First-principles data

α-cristobalite SiO2(101) with 4.9 Si-CH3 per nm², Cl atom (bonded to C of the surface) of reacted Cl2 (split into CH3Cl (with CH3 from the slab, with no bond to the surface) and Cl (on Si)), coverage 0.61 per nm² by r²SCAN ΔSCF on r²SCAN+rVV10 geometries (remark: not checked against measurements; other products may be lower) → Cl 2p3/2 binding energy shift relative to Cl bonded to Cl in gas-phase Cl2 -2.82 eV, initial-state (IS) contribution to the Cl 2p3/2 core-electron binding energy (CEBE) shift from Cl bound to another Cl atom in gaseous Cl2 -2.03 eV, final-state contribution to the Cl 2p3/2 core-level shift relative to Cl bonded to Cl in gas-phase Cl2 -0.79 eV